Calculated properties

Compound  Case  Functional  Remark  ¹⁷O quadrupolar coupling constant C_Q [MHz]
reduced-density amorphous InGaZnO4 (ρ = 5.24 g cm⁻³)  O atom (bonded to 1 In and 2 Ga; 2.87 Å from the defect) at an O vacancy holding two H (charge +2; as one H on metal and a hydroxyl; the missing O was bonded to 2 Ga and 1 Zn; nearest metals Ga at 1.9 Å, Ga at 1.9 Å, Zn at 2.6 Å, In at 3.6 Å and Ga at 3.8 Å)  HSE06 on r2SCAN geometries  such values missed their lab check; a learned potential made the glass; the sign means little, as η is near 1  -4.07